First-principles data

tetragonal CrMnNi2 (I4/mmm); r2SCAN meta-GGA; chromium 3d density of states at the Fermi energy per eV per chromium atom 0.78; manganese 3d density of states at the Fermi energy per eV per manganese atom 0.20; nickel 3d density of states at the Fermi energy per eV per nickel atom 0.86
orthorhombic Cr13V3 (Amm2); r2SCAN meta-GGA; vanadium 3d density of states at the Fermi energy per eV per vanadium atom 1.02; chromium 3d density of states at the Fermi energy per eV per chromium atom 0.29
tetragonal AsNb (I4_1md); r2SCAN meta-GGA; niobium 4d density of states at the Fermi energy per eV per niobium atom 0.11; arsenic 4s density of states at the Fermi energy per eV per arsenic atom 0.00; arsenic 4p density of states at the Fermi energy per eV per arsenic atom 0.012
YPd2Al2 (P4/nmm); r2SCAN meta-GGA; yttrium 4d density of states at the Fermi energy per eV per yttrium atom 1.08; palladium 4d density of states at the Fermi energy per eV per palladium atom 0.28; aluminum 3p density of states at the Fermi energy per eV per aluminum atom 0.63
Nb6RhPd (I4/mmm); r2SCAN meta-GGA; niobium 4d density of states at the Fermi energy per eV per niobium atom 1.04; rhodium 4d density of states at the Fermi energy per eV per rhodium atom 0.63; palladium 4d density of states at the Fermi energy per eV per palladium atom 0.51
BaIrCu2 (R-3m); r2SCAN meta-GGA; barium 5d density of states at the Fermi energy per eV per barium atom 0.25; iridium 5d density of states at the Fermi energy per eV per iridium atom 0.79; copper 3d density of states at the Fermi energy per eV per copper atom 0.22
orthorhombic Nb2Si5W4 (Ibam); r2SCAN meta-GGA; niobium 4d density of states at the Fermi energy per eV per niobium atom 0.99; tungsten 5d density of states at the Fermi energy per eV per tungsten atom 0.84; silicon 3p density of states at the Fermi energy per eV per silicon atom 0.083
monoclinic Bi8I3Pt5 (C2/m); r²SCAN+rVV10; platinum 5d density of states at the Fermi energy per eV per platinum atom 0.14; bismuth 6s density of states at the Fermi energy per eV per bismuth atom 0.009; bismuth 6p density of states at the Fermi energy per eV per bismuth atom 0.28; iodine 5p density of states at the Fermi energy per eV per iodine atom 0.23
triclinic AgSe4Te2 (P-1); r²SCAN+rVV10; silver 4d density of states at the Fermi energy per eV per silver atom 0.14; tellurium 5s density of states at the Fermi energy per eV per tellurium atom 0.025; tellurium 5p density of states at the Fermi energy per eV per tellurium atom 0.49; selenium 4p density of states at the Fermi energy per eV per selenium atom 0.32
cubic CuMgPdZn (F-43m); r2SCAN meta-GGA; palladium 4d density of states at the Fermi energy per eV per palladium atom 0.17; copper 3d density of states at the Fermi energy per eV per copper atom 0.073; zinc 3d density of states at the Fermi energy per eV per zinc atom 0.007
Ti6Ir5Pd (C2/m); r2SCAN meta-GGA; titanium 3d density of states at the Fermi energy per eV per titanium atom 0.78; iridium 5d density of states at the Fermi energy per eV per iridium atom 0.24; palladium 4d density of states at the Fermi energy per eV per palladium atom 0.21
orthorhombic Ag6YZr (Pmm2); r2SCAN meta-GGA; yttrium 4d density of states at the Fermi energy per eV per yttrium atom 0.77; zirconium 4d density of states at the Fermi energy per eV per zirconium atom 1.82; silver 4d density of states at the Fermi energy per eV per silver atom 0.051
monoclinic AsMnO6Pt (C2/c); r²SCAN+U; manganese 3d density of states at the Fermi energy per eV per manganese atom 0.055; platinum 5d density of states at the Fermi energy per eV per platinum atom 0.080; arsenic 4s density of states at the Fermi energy per eV per arsenic atom 0.001; arsenic 4p density of states at the Fermi energy per eV per arsenic atom 0.003; oxygen 2p density of states at the Fermi energy per eV per oxygen atom 0.039
orthorhombic NiO4P (Pnma); r²SCAN+U; nickel 3d density of states at the Fermi energy per eV per nickel atom 0.18; phosphorus 3p density of states at the Fermi energy per eV per phosphorus atom 0.006; oxygen 2p density of states at the Fermi energy per eV per oxygen atom 0.16
orthorhombic OsPr3 (Pnma); r2SCAN meta-GGA; praseodymium 5d density of states at the Fermi energy per eV per praseodymium atom 0.92; osmium 5d density of states at the Fermi energy per eV per osmium atom 0.42
orthorhombic LaNi3Pt2 (Cmmm); r2SCAN meta-GGA; lanthanum 5d density of states at the Fermi energy per eV per lanthanum atom 0.22; lanthanum 4f density of states at the Fermi energy per eV per lanthanum atom 0.047; nickel 3d density of states at the Fermi energy per eV per nickel atom 0.78; platinum 5d density of states at the Fermi energy per eV per platinum atom 0.33
triclinic Pd3Pt8Rh (P1); r2SCAN meta-GGA; rhodium 4d density of states at the Fermi energy per eV per rhodium atom 1.61; palladium 4d density of states at the Fermi energy per eV per palladium atom 1.11; platinum 5d density of states at the Fermi energy per eV per platinum atom 1.30
orthorhombic La2Se5Sn (Pbam); r²SCAN+rVV10; lanthanum 5d density of states at the Fermi energy per eV per lanthanum atom 0.006; lanthanum 4f density of states at the Fermi energy per eV per lanthanum atom 0.005; tin 5s density of states at the Fermi energy per eV per tin atom 0.016; tin 5p density of states at the Fermi energy per eV per tin atom 0.009; selenium 4p density of states at the Fermi energy per eV per selenium atom 0.062
Nb5Pt4Cu (P4/mmm); r2SCAN meta-GGA; niobium 4d density of states at the Fermi energy per eV per niobium atom 0.78; platinum 5d density of states at the Fermi energy per eV per platinum atom 0.30; copper 3d density of states at the Fermi energy per eV per copper atom 0.19
trigonal LaNi2Sb2Sr (P-3m1); r2SCAN meta-GGA; strontium 4d density of states at the Fermi energy per eV per strontium atom 0.11; lanthanum 5d density of states at the Fermi energy per eV per lanthanum atom 0.23; lanthanum 4f density of states at the Fermi energy per eV per lanthanum atom 0.046; nickel 3d density of states at the Fermi energy per eV per nickel atom 0.45; antimony 5s density of states at the Fermi energy per eV per antimony atom 0.009; antimony 5p density of states at the Fermi energy per eV per antimony atom 0.25
Sc3HfPt2 (Pmc21); r2SCAN meta-GGA; scandium 3d density of states at the Fermi energy per eV per scandium atom 0.87; hafnium 5d density of states at the Fermi energy per eV per hafnium atom 0.90; platinum 5d density of states at the Fermi energy per eV per platinum atom 0.13
hexagonal AlNbRh (P6_3/mmc); r2SCAN meta-GGA; niobium 4d density of states at the Fermi energy per eV per niobium atom 0.76; rhodium 4d density of states at the Fermi energy per eV per rhodium atom 0.35; aluminum 3p density of states at the Fermi energy per eV per aluminum atom 0.11
orthorhombic Ga3Sc4Zn (Pmm2); r2SCAN meta-GGA; scandium 3d density of states at the Fermi energy per eV per scandium atom 0.99; zinc 3d density of states at the Fermi energy per eV per zinc atom 0.018; gallium 4s density of states at the Fermi energy per eV per gallium atom 0.012; gallium 4p density of states at the Fermi energy per eV per gallium atom 0.26
Cu3Sn4 (C2/m); r2SCAN meta-GGA; copper 3d density of states at the Fermi energy per eV per copper atom 0.094; tin 5s density of states at the Fermi energy per eV per tin atom 0.10; tin 5p density of states at the Fermi energy per eV per tin atom 0.34
hexagonal CMn2Zn (P6_3/mmc); r2SCAN meta-GGA; manganese 3d density of states at the Fermi energy per eV per manganese atom 0.49; zinc 3d density of states at the Fermi energy per eV per zinc atom 0.011; carbon 2p density of states at the Fermi energy per eV per carbon atom 0.083
orthorhombic CuLa2MnSe5 (Cmc2_1); r2SCAN meta-GGA; lanthanum 5d density of states at the Fermi energy per eV per lanthanum atom 0.15; lanthanum 4f density of states at the Fermi energy per eV per lanthanum atom 0.046; copper 3d density of states at the Fermi energy per eV per copper atom 0.73; manganese 3d density of states at the Fermi energy per eV per manganese atom 0.45; selenium 4p density of states at the Fermi energy per eV per selenium atom 0.54
monoclinic BeKTe3Ti (P2_1/m); r²SCAN+rVV10; titanium 3d density of states at the Fermi energy per eV per titanium atom 0.56; tellurium 5s density of states at the Fermi energy per eV per tellurium atom 0.001; tellurium 5p density of states at the Fermi energy per eV per tellurium atom 0.037
tetragonal Pt3W (I4/mmm); r2SCAN meta-GGA; tungsten 5d density of states at the Fermi energy per eV per tungsten atom 1.47; platinum 5d density of states at the Fermi energy per eV per platinum atom 0.33
tetragonal SbSn5Te4 (I4/mmm); r²SCAN+rVV10; tin 5s density of states at the Fermi energy per eV per tin atom 0.097; tin 5p density of states at the Fermi energy per eV per tin atom 0.11; antimony 5s density of states at the Fermi energy per eV per antimony atom 0.031; antimony 5p density of states at the Fermi energy per eV per antimony atom 0.57; tellurium 5s density of states at the Fermi energy per eV per tellurium atom 0.011; tellurium 5p density of states at the Fermi energy per eV per tellurium atom 0.17
tetragonal AlIr2LaNb (I-4m2); r2SCAN meta-GGA; lanthanum 5d density of states at the Fermi energy per eV per lanthanum atom 1.11; lanthanum 4f density of states at the Fermi energy per eV per lanthanum atom 0.17; niobium 4d density of states at the Fermi energy per eV per niobium atom 1.85; iridium 5d density of states at the Fermi energy per eV per iridium atom 0.66; aluminum 3p density of states at the Fermi energy per eV per aluminum atom 0.77
Pd2PtAu8 (C2/m); r2SCAN meta-GGA; palladium 4d density of states at the Fermi energy per eV per palladium atom 0.33; platinum 5d density of states at the Fermi energy per eV per platinum atom 0.36; gold 5d density of states at the Fermi energy per eV per gold atom 0.082
monoclinic Au8CaIn2 (C2/m); r2SCAN meta-GGA; calcium 3d density of states at the Fermi energy per eV per calcium atom 0.21; gold 5d density of states at the Fermi energy per eV per gold atom 0.064; indium 5s density of states at the Fermi energy per eV per indium atom 0.11; indium 5p density of states at the Fermi energy per eV per indium atom 0.30